Kr–Tc pair (neutral atoms, isolated), lowest-lying state found, unrestricted orbitals
functional: scalar-relativistic CCSD(T)
remark: unlike r2SCAN's
net number of unpaired electrons at 1 Å: 1
net number of unpaired electrons at 1.3 Å: 1

Si–I pair (neutral atoms, isolated), lowest-lying state found, unrestricted orbitals
functional: scalar-relativistic r2SCAN
net number of unpaired electrons at 2 Å: 1
net number of unpaired electrons at 2.2 Å: 1

Ca–Mo pair (neutral atoms, isolated), lowest-lying state found, unrestricted orbitals
functional: scalar-relativistic MP2
remark: unlike r2SCAN's
net number of unpaired electrons at 1.3 Å: 2
net number of unpaired electrons at 1.4 Å: 2
net number of unpaired electrons at 1.5 Å: 2
net number of unpaired electrons at 1.6 Å: 2
net number of unpaired electrons at 2.4 Å: 6

Pd–Cs pair (neutral atoms, isolated), lowest-lying state found, unrestricted orbitals
functional: scalar-relativistic LDA
remark: unlike r2SCAN's
net number of unpaired electrons at 0.8 Å: 1

Si–Xe pair (neutral atoms, isolated), lowest-lying state found, unrestricted orbitals
functional: scalar-relativistic r2SCAN
net number of unpaired electrons at 0.25 Å: 2
net number of unpaired electrons at 0.3 Å: 2
net number of unpaired electrons at 0.35 Å: 2
net number of unpaired electrons at 0.4 Å: 2
net number of unpaired electrons at 0.45 Å: 2
net number of unpaired electrons at 0.5 Å: 4

Tc–Rh pair (neutral atoms, isolated), lowest-lying state found, unrestricted orbitals
functional: scalar-relativistic r2SCAN
net number of unpaired electrons at 0.9 Å: 4
net number of unpaired electrons at 1 Å: 4
net number of unpaired electrons at 1.1 Å: 2
net number of unpaired electrons at 1.2 Å: 2
net number of unpaired electrons at 1.3 Å: 2
net number of unpaired electrons at 1.8 Å: 4

Mg–Kr pair (neutral atoms, isolated), lowest-lying state found, unrestricted orbitals
functional: scalar-relativistic ωB97M-V
remark: unlike r2SCAN's
net number of unpaired electrons at 0.7 Å: 0.00

an isolated pair of neutral He and Hg atoms, lowest electronic state found, spin-unrestricted
functional: scalar-relativistic r2SCAN
net number of unpaired electrons at 0.8 Å: 0.00
net number of unpaired electrons at 0.9 Å: 0.00
net number of unpaired electrons at 1 Å: 0.00
net number of unpaired electrons at 1.1 Å: 0.00
net number of unpaired electrons at 1.2 Å: 0.00
net number of unpaired electrons at 1.3 Å: 0.00